The (11-20) surface of CoCu5Al (R3m) (5.1 Å film) was studied in r²SCAN, where its surface energy equals 1.68 J/m². A (100)-oriented surface of Ti2Si (I4/mcm, No. 140) (d_slab = 15.2 Å) was studied in optB88-vdW (remark: doubtful: it includes the strain energy of another functional's geometry), where its surface energy equals 2.76 J/m². Within rev-vdW-DF2, a (10-10)-oriented surface of Au5Ba (P6/mmm, No. 191) (d_slab = 4.0 Å) (remark: doubtful: it includes the strain energy of another functional's geometry) is found to have a surface energy of 1.10 J/m². Within GGA-PBEsol, the (110) surface of MnRhTe (F-43m) (6.4 Å film) is found to have a surface energy of 1.08 J/m². A (110)-oriented surface of Pt5Co3 (P4/mmm, No. 123) (d_slab = 7.6 Å) was studied in MEAM (force field), where its surface energy equals 2.31 J/m². Within GGA-PBEsol, the (110) surface of Hf3Zr2CN4 (I4mm) (6.8 Å film) is found to have a surface energy of 1.65 J/m². A (110)-oriented surface of half-Heusler NiScSb (F-43m, No. 216) (d_slab = 8.5 Å) was studied in LDA (remark: doubtful: it includes the strain energy of another functional's geometry), where its surface energy equals 1.79 J/m². The (101) surface of Zr4RuRh (P4/mmm) (6.2 Å film) was studied in PET-OMAD-S (machine-learned potential), where its surface energy equals 1.88 J/m². Within MACE-MPA-0 (machine-learned potential), the (110) surface of Hf3ZrFe4 (P4/mmm) (11.0 Å film) is found to have a surface energy of 1.89 J/m². A (10-10)-oriented surface of GaHf2N (P63/mmc, No. 194) (d_slab = 5.5 Å) was studied in HSE06 (remark: doubtful: it includes the strain energy of another functional's geometry), where its surface energy equals 2.12 J/m². Within GGA-PBEsol, the (100) surface of Pt2AgZn2 (P4/mbm) (3.7 Å film) is found to have a surface energy of 1.63 J/m². Within MACE-MPA-0 (machine-learned potential), a (11-20)-oriented surface of AuBa2P (R-3m, No. 166) (d_slab = 13.9 Å) is found to have a surface energy of 0.53 J/m². A (100)-oriented surface of Ni2Y3Si2 (Immm, No. 71) (d_slab = 10.0 Å) was studied in GGA-PBEsol, where its surface energy equals 1.64 J/m². A (110)-oriented surface of Ga5CuTi4 (P4/m, No. 83) (d_slab = 8.8 Å) was studied in r²SCAN, where its surface energy equals 2.11 J/m². A (100)-oriented surface of Ti2ZrHfAs2 (I4mm, No. 107) (d_slab = 3.7 Å) was studied in HISS (remark: doubtful: it includes the strain energy of another functional's geometry), where its surface energy equals 2.22 J/m². Within PET-MAD-S 1.6 (machine-learned potential), a (010)-oriented surface of Ti2ScSb (Cmcm, No. 63) (d_slab = 9.8 Å) is found to have a surface energy of 0.97 J/m². Within GGA-PBEsol, a (11-20)-oriented surface of NaK4At5 (R-3m, No. 166) (d_slab = 7.5 Å) is found to have a surface energy of 0.19 J/m². A (100)-oriented surface of Mg2SSe (Pmmn, No. 59) (d_slab = 9.4 Å) was studied in LDA (remark: doubtful: it includes the strain energy of another functional's geometry), where its surface energy equals 1.15 J/m². Within GGA-PBEsol, a (110)-oriented surface of Bi2LaSb2 (Cmcm, No. 63) (d_slab = 8.8 Å) is found to have a surface energy of 0.59 J/m². The (11-20) surface of MgCuAs (P63mc) (8.2 Å film) was studied in HSE06 (remark: doubtful: it includes the strain energy of another functional's geometry), where its surface energy equals 0.83 J/m². Within r²SCAN, the (010) surface of In2GaP2As (Cm) (8.2 Å film) is found to have a surface energy of 0.66 J/m². A (100)-oriented surface of RbCl3 (P-1, No. 2) (d_slab = 11.0 Å) was studied in GGA-PBEsol, where its surface energy equals 0.06 J/m². A (110)-oriented surface of Mg2Si3O8 (C2/m, No. 12) (d_slab = 9.4 Å) was studied in HISS (remark: doubtful: it includes the strain energy of another functional's geometry), where its surface energy equals 1.39 J/m². Within optPBE-vdW, a (100)-oriented surface of CoTiGe2 (P4/nmm, No. 129) (d_slab = 3.7 Å) (remark: doubtful: it includes the strain energy of another functional's geometry) is found to have a surface energy of 1.30 J/m². A (110)-oriented surface of AgRhTi4 (P4/mmm, No. 123) (d_slab = 4.2 Å) was studied in r²SCAN, where its surface energy equals 2.03 J/m². Within r²SCAN, a (110)-oriented surface of MnCrV2 (Fm-3m, No. 225) (d_slab = 8.1 Å) is found to have a surface energy of 3.36 J/m². A (100)-oriented surface of RaLi2SiS4 (I-42m, No. 121) (d_slab = 13.2 Å) was studied in r²SCAN, where its surface energy equals 0.48 J/m². A (010)-oriented surface of AuTe2Cl (Cm, No. 8) (d_slab = 4.0 Å) was studied in r²SCAN, where its surface energy equals 0.33 J/m². A (110)-oriented surface of Ag5Au (P4/mmm, No. 123) (d_slab = 6.1 Å) was studied in r²SCAN, where its surface energy equals 1.04 J/m². A (100)-oriented surface of Au3V (P4/nmm, No. 129) (d_slab = 9.3 Å) was studied in HSE06 (remark: doubtful: it includes the strain energy of another functional's geometry), where its surface energy equals 1.07 J/m². A (110)-oriented surface of AgPdYMg (F-43m, No. 216) (d_slab = 21.6 Å) was studied in HSE03 (remark: doubtful: it includes the strain energy of another functional's geometry), where its surface energy equals 0.94 J/m². A (100)-oriented surface of HgBa2AsSb (P21/m, No. 11) (d_slab = 15.3 Å) was studied in SCAN (remark: doubtful: it includes the strain energy of another functional's geometry), where its surface energy equals 0.31 J/m².